1. Al/Rh-terminated RhAl(110) with N in a subsurface interstitial position, least strongly bound atom of the N adlayer (5.3 nm⁻², 4 per cell), lowest-energy site at a depth of up to 2.15 Å, other adatoms remaining on the surface: rev-vdW-DF2 largest displacement of a host atom (in the cell, from all its N atoms together) 0.78 Å, strain energy of the host lattice (in the cell, from all its N atoms together) 1.74 eV
2. monoclinic gallium oxide, silver at the gallium position (Ag$_{Ga}$), charge 0, spin 1, on the Ga site with 6 O at a mean 2.00 Å, about Cs symmetry, nucleus: Ag with 6 O at 2.08 to 2.18 Å, part of the defect and with the most spin: DD-PBE0 on HSE06 geometries (remark: transition-metal guests' couplings missed their lab check; the orbital term is left out, and may be large) axial ¹⁰⁷Ag hyperfine coupling b (A∥ = a + 2b) 3.03 MHz
3. exchange reaction SiF$_4$(g) + SiCl(CH$_3$)$_3$(g) → SiClF$_3$(g) + SiF(CH$_3$)$_3$(g): PBE0-D3(BJ)//ωB97X-D3(BJ) (remark: not checked against measurements) activation enthalpy at 298 K (from separated reactants, singlet path) 151.7 kJ/mol
4. one H atom on free-standing graphene with a divacancy whose 4 rim atoms are replaced by N, where it lands: RPBE-D3(0) on r2SCAN+rVV10 geometries net spin moment 0.92 μB
5. the gas-phase ion-pair formation e⁻ + AlCl2(StBu) → AlCl(StBu)⁺ (rearranged) + Cl⁻ + e⁻: CCSD(T)//ωB97X-D3(BJ) (remark: not checked against measurements) thermochemical threshold energy at 0 K 8.13 eV
6. clean m-HfO$_2$($\bar{1}$11), N atom (bonded to 2 C and Si, and to Hf of the surface) of intact adsorbed SiH3(NiPr2), surface coverage 0.76 nm⁻²: r2SCAN ΔSCF on r2SCAN+rVV10 geometries (remark: its lab check passed, but had no case like this; at best metastable, as a reacted form is lower) core-level N 1s binding energy (from the vacuum level of the adsorbate-free surface, calibrated to one measured line) 403.29 eV
7. amorphous indium gallium zinc oxide with an atomic ratio of In:Ga:Zn = 1:4:1, O atom (neighbours Ga at 1.99 Å (which has 5 O), Ga at 2.00 Å (5 O), In at 2.11 Å (5 O)), defect-free quenched configuration #8, spectral broadening 1 eV, measured ZnO peak used as the energy calibration standard: r2SCAN with a full core hole (remark: not checked against measurements; a learned potential made the glass) peak cross-section of the O K-edge absorption (1st of 4 peaks) 0.96 Mb, peak cross-section of the O K-edge absorption (2nd of 4 peaks) 0.92 Mb, peak cross-section of the O K-edge absorption (3rd of 4 peaks) 0.81 Mb, peak cross-section of the O K-edge absorption (4th of 4 peaks) 0.52 Mb
8. corundum (alumina), platinum at the aluminum position (Pt$_{Al}$), lowest formation energy configuration for each q: DD-r2SCAN (remark: not checked against measurements) relaxation volume (charge 0) 8.9 Å³
9. bare Rh(111) surface, ordered monolayer of the thiol C12H10S (R-SH → RS* + ½ H2, R = biphenyl-4-yl): BEEF-vdW on rev-vdW-DF2 geometries (remark: not checked against measurements; a small difference, which magnifies errors) reaction energy per added molecule (on going from 3.22 to 4.02 per nm², negative if favourable) -1.6 eV, reaction energy per added molecule (on going from 4.02 to 4.60 per nm², negative if favourable) -0.1 eV
10. amorphous In-Ga-Zn oxide (In:Ga:Zn = 3:2:1), O atom (bonded to 4 In; 3.73 Å from the defect) at an O vacancy holding two H (charge 0; as two H on metals; the missing O was bonded to 1 In and 2 Ga; nearest metals Ga at 2.1 Å, In at 2.1 Å, Ga at 2.4 Å, Ga at 3.2 Å and In at 3.7 Å): DFT-r2SCAN (remark: such values missed their lab check; a learned potential made the glass; the sign means little, as η is near 1) quadrupole coupling C_Q of ¹⁷O 2.73 MHz, field-gradient asymmetry η 0.95
11. amorphous indium gallium oxide with an atomic In:Ga ratio of 1:2, Ga atom (bonded to 4 O; 3.97 Å from the defect) at an O vacancy holding one H (charge +1; as H on metal; the missing O was bonded to 1 In and 2 Ga; nearest metals Ga at 1.9 Å, In at 2.2 Å, Ga at 2.3 Å, Ga at 3.1 Å and Ga at 3.7 Å): DFT-r2SCAN (remark: such values missed their lab check; a learned potential made the glass) quadrupole coupling C_Q of ⁷¹Ga 6.5 MHz, field-gradient asymmetry η 0.75
12. Pd diffusion along the Σ7 (21-30)[0001] symmetric tilt grain boundary in hcp Ru: DFT-PBEsol (remark: the same calculation in r2SCAN missed its lab check) energy of the substitutional Pd above the most stable state of Pd there 0.00 eV, energy of the pair of substitutional Pd and a vacancy on Ru sites above the most stable state of Pd there 1.25 eV, energy of the Pd interstitial or interstitialcy above the most stable state of Pd there 1.52 eV